First-principles data

Compound & System & Functional & Remark & Mean polar displacement of Ti along a [Å] & Mean polar displacement of Ti along b [Å] & Mean polar displacement of Ti along c [Å] \\
\hline
TiO2/SnO2 superlattice (rutile phase, (001) stacking) & 3 and 3 cation planes in turn, stress-free, space group Amm2, the ideal rutile cell's axes a ≤ b & r2SCAN+rVV10 & not checked against measurements; undoped rutile TiO2 comes out much too soft & 0.066 & 0.066 & 0.000 \\
Ba-alloyed SrTiO3 perovskite with 3 Ba on the Sr sublattice per 4 formula units & lowest arrangement found, stress-free, space group Pm, pseudocubic axes a ≤ b ≤ c & DFT-LDA & not checked against measurements; a lower form of the perovskite cell exists; omits the quantum motion that keeps real SrTiO3 non-polar; includes local shifts around the defects & 0.050 & 0.069 & 0.069 \\